DFT results

Zn3Mg4O7 in C2/m, no. 12, F_{O} defect (site 4 of 4), 1 in 21 | SevenNet-0 (machine-learned potential) | energy of substitution 0.87 eV